With DFT (r2SCAN), we obtain for a neutral native zinc interstitial in BaCuZn<sub>2</sub> (R-3m) (32-atom simulation cell) a maximum change in position of a host atom of 1.084 Å.
Calculations on a neutral hydrogen interstitial in CuCrO<sub>2</sub> (C2/m) (32-atom simulation cell) with DFT-PBEsol yield a maximum change in position of a host atom of 0.045 Å.
Calculations on a neutral nitrogen interstitial in Nb<sub>5</sub>B<sub>2</sub>As (Fmmm) (32-atom simulation cell) with DFT (r2SCAN) yield a maximum change in position of a host atom of 0.047 Å.
With DFT (r2SCAN), we obtain for a neutral Cu interstitial in Na2MnSnSe4 (P-4) (32-atom cell) a maximum change in position of a host atom of 1.007 Å.
With DFT (r2SCAN), we obtain for a neutral C interstitial in Ti3Cu (Pm-3n) (32-atom cell) a maximum change in position of a host atom of 0.441 Å.
Calculations on a neutral fluorine interstitial in Cd<sub>4</sub>Hg<sub>2</sub>SSe<sub>5</sub> (R3) (24-atom simulation cell) with DFT (r2SCAN) yield a maximum change in position of a host atom of 0.312 Å.
With DFT (r2SCAN), we obtain for a neutral oxygen interstitial in TaMoCN (P-3m1) (32-atom simulation cell) a maximum change in position of a host atom of 0.560 Å.
Calculations on a neutral carbon interstitial in Pd<sub>8</sub>Si<sub>2</sub>P (P-1) (33-atom simulation cell) with DFT (r2SCAN) yield a maximum change in position of a host atom of 0.540 Å.